Mg2S7SeZn6 (Cm, no. 8), neutral S vacancy defect (site 4 of 7), 32-atom cell, μi = μi(pure element) | MACE-MPA-0+D3(BJ) (machine-learned potential) | formation energy: 4.2 eV
CuIr4P3Y2 (P-4m2, no. 115), neutral P vacancy defect (4-fold site), 40-atom cell, μi = μi(pure element) | r2SCAN meta-GGA | formation energy: 3.0 eV
AlAsN2Ti4 (P-6m2, no. 187), neutral N vacancy defect, 32-atom cell, μi = μi(pure element) | PET-OMat-S (machine-learned potential) | formation energy: 4.2 eV
BaInO5Ta (C2/c, no. 15), neutral In-on-Ta antisite defect, 32-atom cell, μi = μi(pure element) | DFT (PBEsol) | formation energy: 9.3 eV
Rh3Sc2Y (P4/mmm, no. 123), neutral Rh vacancy defect (13-fold site), 24-atom cell, μi = μi(pure element) | SevenNet-l3i5 (machine-learned potential) | formation energy: 1.9 eV
In3AlAs4 (Amm2), neutral As vacancy (next to 2 Al and 2 In), 32-atom cell, from the pure elements | HSE06 hybrid DFT (remark: doubtful: it includes the strain energy of another functional's geometry) | formation energy: 3.6 eV
AlMo6Ti (C2/m, no. 12), neutral Mo vacancy defect (next to 2 Al, 4 Mo and 2 Ti), 24-atom cell, μi = μi(pure element) | MS1 (remark: doubtful: it includes the strain energy of another functional's geometry) | formation energy: 2.9 eV
LaZrN2 (R-3m), neutral C interstitial, 28-atom cell, from the pure elements | DFT (PBEsol) | formation energy: 3.4 eV
InNiRhZr (F-43m, no. 216), neutral Rh vacancy defect, 32-atom cell, μi = μi(pure element) | r2SCAN+rVV10+SOC | formation energy: 1.3 eV
LuNbO8Si2 (I-4, no. 82), neutral Si vacancy defect (site 1 of 2), 60-atom cell, μi = μi(pure element) | MACE-MPA-0+D3(BJ) (machine-learned potential) | formation energy: 12.2 eV
Ge2Nb5Sn (Fmmm, no. 69), neutral Nb-on-Sn antisite defect, 32-atom cell, μi = μi(pure element) | r2SCAN+D3(BJ)-ATM | formation energy: 2.2 eV
FeTa3 (Pm-3n, no. 223), neutral Ta-on-Fe antisite defect, 32-atom supercell, Fe-rich conditions | BEEF-vdW | formation energy: 0.8 eV
BaGe3Mg4 (P4/mmm, no. 123), neutral Ba self-interstitial, 32-atom cell, μi = μi(pure element) | BEEF-vdW (remark: doubtful: it includes the strain energy of another functional's geometry) | formation energy: 2.5 eV
C3Nb3Ti (R3m, no. 160), neutral N interstitial, 28-atom cell, μi = μi(pure element) | r2SCAN meta-GGA | formation energy: -3.1 eV
Mg2IrAl3 (P63/mmc), neutral Al-on-Mg antisite, 36-atom cell, from the pure elements | OFR2 (remark: doubtful: it includes the strain energy of another functional's geometry) | formation energy: 0.5 eV
Al6NbNi3Ta2 (Cm, no. 8), neutral Ta vacancy defect (next to 7 Al, 5 Ni and 2 Ta), 36-atom cell, μi = μi(pure element) | r2SCAN meta-GGA | formation energy: 1.6 eV
Nb3SeTe7W (Cm, no. 8), neutral Te self-interstitial, 36-atom cell, μi = μi(pure element) | HSE06 hybrid DFT (remark: doubtful: it includes the strain energy of another functional's geometry) | formation energy: 2.0 eV
K2Li2O4Pb (C2/m, no. 12), neutral K vacancy defect, 27-atom cell, μi = μi(pure element) | AM05 (remark: doubtful: it includes the strain energy of another functional's geometry) | formation energy: 3.6 eV
NaBa3SbO6 (R-3c), neutral Sb vacancy, 44-atom cell, from the pure elements | r2SCAN meta-GGA | formation energy: 11.9 eV
NaLiH2S2 (C2), neutral Na-on-Li antisite, 24-atom cell, from the pure elements | DFT (PBEsol) | formation energy: 0.5 eV
CdZn3SnO6 (R3m), neutral O vacancy (next to 1 Zn), 33-atom cell, from the pure elements | DFT (PBEsol) | formation energy: 2.8 eV
Mg5PdZn2 (Fmmm, no. 69), neutral Pd vacancy defect, 32-atom cell, μi = μi(pure element) | PET-OMat-S (machine-learned potential) | formation energy: 2.0 eV
GaMg3 (R-3m, no. 166), neutral Mg vacancy defect (site 1 of 2), 32-atom supercell, Mg-rich conditions | DFT-LDA (remark: doubtful: it includes the strain energy of another functional's geometry) | formation energy: 0.5 eV
GeO8SnZn4 (C2/m, no. 12), neutral Ge-on-Zn antisite defect (4-fold site), 28-atom cell, μi = μi(pure element) | r2SCAN meta-GGA | formation energy: 2.8 eV
Al2SrTe4 (Cccm, no. 66), neutral Al vacancy defect, 28-atom cell, μi = μi(pure element) | HSE06 hybrid DFT (remark: doubtful: it includes the strain energy of another functional's geometry) | formation energy: 3.3 eV
FeNb4Ta3 (P4/mmm, no. 123), neutral Ta vacancy defect (14-fold site), 32-atom cell, μi = μi(pure element) | PET-OMat-S (machine-learned potential) | formation energy: 2.7 eV
AlIn3Y12 (P4/mmm, no. 123), neutral In vacancy defect (site 1 of 2), 32-atom cell, μi = μi(pure element) | r2SCAN meta-GGA | formation energy: 4.1 eV
In2BPAs2 (Imm2), neutral P interstitial, 30-atom cell, from the pure elements | r2SCAN meta-GGA | formation energy: -1.1 eV
LaPtSi2 (Cmcm, no. 63), neutral Si vacancy defect (3-fold site), 32-atom cell, μi = μi(pure element) | PET-OMAD-S (machine-learned potential) | formation energy: 1.2 eV
Lu2Te3 (Fddd), neutral Lu vacancy (site 1 of 2), 40-atom cell, Te-rich | DFT (PBEsol) (remark: doubtful) | formation energy: 2.1 eV
4H-CGe, neutral Ge vacancy defect (site 2 of 2), 32-atom supercell, C-rich conditions | DFT (PBEsol) | formation energy: 7.1 eV
Cu3Al (P63/mmc), neutral H interstitial, 24-atom cell, Al-rich | r2SCAN meta-GGA | formation energy: 0.6 eV